Computed values

Q: What does DFT-r2SCAN give for Mg₃Rh₃In₂ (space group Pmmm)?
A: The E_f is -0.5 eV/atom.